With r²SCAN, we obtain for an O vacancy with added H near the interface of SiO2 on relaxed Si0.5Ge0.5(001) (0.0 Å into the amorphous SiO2 from interface 1) (remark: one site in one model; this method missed its lab check) a Si-H bond length (charge state -1) of 1.512 Å, a harmonic Si-H stretch wavenumber (charge state -1) of 2013 cm-1, an anharmonic Si-H stretch wavenumber (charge state -1) of 1937 cm-1, a harmonic Si-D stretch wavenumber (charge state -1) of 1448 cm-1 and an anharmonic Si-D stretch wavenumber (charge state -1) of 1409 cm-1.
Calculations on a C vacancy with added 4 H near the interface of nitrided SiO2 on the polar faces of 4H-SiC (3.8 Å into the 4H-SiC from interface 1, the Si face, (0001), of 4H-SiC against nitrided SiO2) with r²SCAN (remark: one site in one model; this method missed its lab check) yield a Si-H bond length (charge state 0) of 1.443 Å, a harmonic Si-H stretch wavenumber (charge state 0) of 2493 cm-1, an anharmonic Si-H stretch wavenumber (charge state 0) of 2443 cm-1, a harmonic Si-D stretch wavenumber (charge state 0) of 1794 cm-1 and an anharmonic Si-D stretch wavenumber (charge state 0) of 1767 cm-1.